Formula, Space group, Case, Method, Remark, ΔHf [eV/atom], experimental value
Zr8Ru3Zn, P4/mmm, -, optB86b-vdW, doubtful: it includes the strain energy of another functional's geometry, -0.36, -
PbBi2S4, Cmcm, -, PET-MAD-S 1.6 (machine-learned potential), -, -0.52, -
PbMg4Se2Te3, I-4m2, -, PET-OMat-S (machine-learned potential), -, -0.86, -
Cu3Ag, P63/mmc, -, HSE06, doubtful: it includes the strain energy of another functional's geometry, 0.08, -
Zn5HgS6, P1, -, PET-OMAD-S (machine-learned potential), -, -0.56, -
ordered GaSe0.5S0.5, Cm, -, rev-vdW-DF2, -, -0.58, -
CrPdAu6, C2/m, -, OFR2, doubtful: it includes the strain energy of another functional's geometry, -0.03, -
In2Si2O7, C2/m, -, PBEsol, -, -2.28, -
TiCuSi, P63/mmc, -, PBEsol, -, -0.56, -
BaSr2Co3O6, C2, -, PBEsol, -, -1.73, -
Al4NP2Sb, Pmm2, -, HSE06, doubtful: it includes the strain energy of another functional's geometry, -0.50, -
MnRh2Si, Fm-3m, -, OFR2, -, -0.59, -
KAgO2, Pmmm, -, HSE06, -, -0.57, -
Pt4S3SeTe4, P3m1, -, vdW-DF2, -, 0.03, -
MgAgHg2Te4, Ama2, -, r2SCAN+SOC, doubtful: it includes the strain energy of another functional's geometry, -0.34, -
CrPd2Au6, C2/m, -, r2SCAN, doubtful: it includes the strain energy of another functional's geometry, -0.10, -
SrCu2SiSe4, I222, -, PBEsol, -, -0.70, -
IrAgZnGa, F-43m, -, r2SCAN, -, -0.15, -
CsBi2NbSe6, C2/m, -, SevenNet-l3i5 (machine-learned potential), doubtful: it relaxed to a cell whose proportions differ from the given one's by over 8%, -0.65, -
Sc3CoAl3Ge2, P-62m, -, PBEsol, -, -0.78, -
In5BP5Sb, Pmm2, -, r2SCAN, -, -0.09, -
Li2YAsO4, P2/m, -, LAK, doubtful: it includes the strain energy of another functional's geometry, -2.16, -
Pb2Mg2SeTe3, P-4m2, -, MS1, -, -0.62, -
Li2SrPH, Cmcm, -, HSE06, doubtful: it includes the strain energy of another functional's geometry, -0.82, -
Hf2NbVN4, P-1, ordered P-1 structure with 80% unlike-atom pairs, PBEsol+SOC, doubtful: it includes the strain energy of another functional's geometry, -1.52, -
Ba5Ga5Sn, P-6m2, -, AM05, doubtful: it includes the strain energy of another functional's geometry, -0.59, -
PbSrSbBr, R3m, -, SCAN, doubtful: it includes the strain energy of another functional's geometry, -1.22, -
γ-MoC, P-6m2, -, MACE-MPA-0 (machine-learned potential), -, -0.08, "formation enthalpy -8.4 kJ/mol (simple hexagonal, 298 K)"
MgCu2TiO4, I-4, -, MACE-MPA-0 (machine-learned potential), -, -1.96, -
LaIrPb2, Cmcm, -, r2SCAN, -, -0.43, -
BaHfAs2O8, C2/m, -, HSE06, -, -2.36, -
TaFe4Hg, F-43m, -, MACE-MPA-0 (machine-learned potential), -, 0.05, -